PBE+D3(BJ) gives Mo2S3Se (Pmm2) (+2.4% biaxial strain in the (010) plane) a directionally averaged hole effective mass (harmonic mean) of 0.660 m_0, a strain energy of 15.68 meV atom⁻¹ and an average in-plane stress (tensile positive) of 5.828 GPa.

GGA-PBEsol predicts that rhombohedral MgGeN2 (R-3m, #166) has a directionally averaged hole effective mass (harmonic mean) of 0.693 m_0, a shear modulus (VRH average) of 153.2 GPa, an isotropic Young's modulus in the Voigt–Reuss–Hill (VRH) scheme of 366.0 GPa, a ΔE (vs. Pna21 phase) of 199.4 meV atom⁻¹ and a Hill-averaged Poisson ratio of 0.195.